Simulation summary

Within DFT-r2SCAN, a Ga atom (bonded to 4 O; 3.91 Å from the defect) at interstitial H (charge +1; as a hydroxyl; nearest metals Zn at 2.2 Å, In at 2.6 Å, Ga at 2.7 Å, In at 2.8 Å and Ga at 2.9 Å) in amorphous-phase InGaZnO4 (remark: such values missed their lab check; a learned potential made the glass) is found to have a C_Q (e²qQ/h) of ⁷¹Ga of -8.5 MHz and an asymmetry parameter η of the electric field gradient tensor of 0.88.